DFT results

BaMgO5Sm2 (P4/mbm) / r2SCAN / shear modulus: 68.9 GPa / Young's modulus: 175 GPa
HfLuMgN3 (Imm2) / r2SCAN / shear modulus: 142 GPa / Young's modulus: 342 GPa